According to PBEsol, TaNbCN (R3m) (-1% biaxial strain in the (0001) plane) has a volume of 10.7 Å^3/atom.

According to r2SCAN+D3(BJ), rhombohedral Ga5PAs4 (No. 160) has a CBM effective mass of 0.05 m_0.